First-principles data

Formula; Symmetry; Case; Method; Remark; Result
palladium(IV) oxide; P-3m1, #164; -; vdW-DF3-opt1; -; "hole mass (harmonic mean over directions) 3.160 m_e; shear modulus (Hill average) 50.36 GPa; Young's modulus (Hill average) 124.9 GPa; elastic constant C11 324.5 GPa; elastic constant C12 88.80 GPa"
MoNb2Hf; Immm, #71; -; hybrid DFT (HSE06); -; "density of states within about 0.2 eV of the Fermi level 0.878 states/eV per atom; mean Fermi velocity 4.878 10⁵ m/s"
ordered MgGe0.5Si0.5N2; I-4, #82; -; r2SCAN+D3(BJ)-ATM; -; "lowest optical phonon at the zone centre (negative if imaginary) 276.9 cm⁻¹; mean electronic relative permittivity 4.410; long-wavelength refractive index (mean over directions) 2.100; birefringence (extraordinary less ordinary index) 0.073"
NiScF6; R-3, #148; P = 6 GPa; DFT (PBEsol); doubtful; lowest optical phonon at the zone centre (negative if imaginary) -33.80 cm⁻¹